Simulation summary

r²SCAN+rVV10 run on HgNO₂ in P2₁/c finished: net moment = 0.0 μB/atom
r²SCAN+rVV10 run on BaNd₂NiO₅ in Immm (remark: 4f moments left out) finished: net moment = 0.0 μB/atom
r²SCAN run on La₅Mn₂Si₂H₁₀ in I4/mmm finished: net moment = 0.0 μB/atom
r²SCAN run on MgVSiO₄ in Pnma finished: net moment = 0.0 μB/atom